1. NiRuP (P4/nmm, No. 129): DFT-r2SCAN plasma frequency 4.21 eV, rms Fermi velocity 4.64 ×10⁵ m/s, resistivity times mean free path 13.3 ×10⁻¹⁶ Ω m², lowest plasma frequency 4.14 eV, highest plasma frequency 4.25 eV, resistivity times mean free path along best axis 13.0 ×10⁻¹⁶ Ω m²
2. CaMgAu₄Sn₂ (R3̄m, No. 166): DFT-r2SCAN colour CIELAB (L*) 86, colour CIELAB (a*) 1, colour CIELAB (b*) 5, colour CIELAB (C*) 5
3. YPd₅P (P4/mmm, No. 123): DFT-HSE06 calculated band gap 0.0 eV
4. Na₄VO₄(OH) (Pnma, No. 62): DFT-r2SCAN bulk over shear modulus 1.80, longitudinal sound speed 5.69 km/s, transverse sound speed 3.21 km/s, mean sound speed 3.58 km/s, Debye temperature 460 K, minimum lattice thermal conductivity 1.3 W/(m K)